* GaN capped with SiO2 on its polar surfaces, O vacancy (charge +2; 1.3 Å into the amorphous SiO2 from the interface at the N face (000-1) of GaN; nearest its centre are O at 1.8 Å, Si at 2.1 Å and O at 2.2 Å) in a stack: PBEsol on HSE06 geometries (remark: atoms' shifts narrowly missed their lab check; one small model of the interface; includes a wider rearrangement of the stack) defect-induced initial-state ΔE_B(O 1s) for one atom at a distance of 1.8 Å from the defect center 1.38 eV, defect-induced initial-state ΔE_B(Si 2p) for one atom at a distance of 2.1 Å from the defect center 1.34 eV, defect-induced initial-state ΔE_B(O 1s) for one atom at a distance of 2.2 Å from the defect center 1.15 eV, defect-induced initial-state ΔE_B(O 1s) for one atom at a distance of 2.3 Å from the defect center 2.01 eV, defect-induced initial-state ΔE_B(Si 2p) for one atom at a distance of 2.4 Å from the defect center 1.82 eV, defect-induced initial-state ΔE_B(O 1s) for one atom at a distance of 2.6 Å from the defect center 0.98 eV
* W(110)/a-SiO2/W(110) (+1.8 O/nm²), La on Si's site (3.0 Å into the amorphous SiO2 from the electrode's outer plane; nearest its centre are La at 0.0 Å, O at 2.2 Å and O at 2.4 Å) in a stack: PBEsol on r2SCAN geometries (remark: atoms' shifts narrowly missed their lab check; one small model of the interface; the stack has a lower, rebuilt form; includes a wider rearrangement of the stack; atoms move off their sites) defect-induced initial-state ΔE_B(O 1s) for one atom at a distance of 2.9 Å from the defect center 0.69 eV, defect-induced initial-state ΔE_B(W 4f) for one atom at a distance of 3.3 Å from the defect center -0.31 eV, defect-induced initial-state ΔE_B(O 1s) for one atom at a distance of 3.3 Å from the defect center 0.57 eV, defect-induced initial-state ΔE_B(Si 2p) for one atom at a distance of 3.4 Å from the defect center 0.50 eV, initial-state Si 2p core-electron binding energy shift (ΔCEBE) induced by the defect on one atom lying 3.5 Å from its centre, the lower in value of 2 classes at that radius -0.67 eV, defect-induced chemical shift of the silicon 2p binding energy (initial state, one atom, higher-valued of 2 environments at 3.5 Å from the defect centre) 0.16 eV
* heterostructure of SiO2 on 4H-SiC with (11-20) substrate orientation, O vacancy (charge +2; 2.0 Å into the amorphous SiO2 from the interface; nearest its centre are O at 1.4 Å, Si at 1.8 Å and Si at 2.3 Å) in a stack: PBEsol on HSE06 geometries (remark: atoms' shifts narrowly missed their lab check; one small model of the interface; atoms move off their sites) defect-induced initial-state ΔE_B(O 1s) for one atom at a distance of 1.4 Å from the defect center 1.92 eV, defect-induced initial-state ΔE_B(Si 2p) for one atom at a distance of 1.8 Å from the defect center 2.01 eV, defect-induced initial-state ΔE_B(Si 2p) for one atom at a distance of 2.3 Å from the defect center 2.38 eV, defect-induced initial-state ΔE_B(O 1s) for one atom at a distance of 2.4 Å from the defect center 1.99 eV, defect-induced initial-state ΔE_B(C 1s) for one atom at a distance of 2.7 Å from the defect center 1.92 eV, defect-induced ΔE_B(O 1s) (initial state, averaged over 2 atoms 2.8 Å from the defect center) 1.63 eV
* GeO2-on-germanium system with (001) substrate orientation, interstitial H (charge -1; 2.6 Å into the amorphous GeO2 from the interface; nearest its centre are H at 0.0 Å, O at 1.0 Å and O at 2.3 Å) in a stack: PBEsol on HSE06 geometries (remark: atoms' shifts narrowly missed their lab check; one small model of the interface; atoms move off their sites; the H stays a proton, with its electrons on the stack's own atoms) defect-induced initial-state ΔE_B(O 1s) for one atom at a distance of 3.7 Å from the defect center -0.02 eV, defect-induced initial-state ΔE_B(Ge 2p) for one atom at a distance of 3.9 Å from the defect center -1.27 eV, defect-induced initial-state ΔE_B(O 1s) for one atom at a distance of 4.0 Å from the defect center -0.16 eV